DFT results

According to r2SCAN, hcp Ru (10-13)[1-210] symmetric tilt grain boundary containing O (solute concentration at the boundary of 1 atom/0.67 nm²) (remark: this method missed its lab check) has a segregation energy from an interstitial site in bulk Ru (negative if bound) (most stable site) of -1.08 eV.